- C32H28MnO10 (space group P-1): r2SCAN+rVV10 net magnetic moment μ 0.0 μB per atom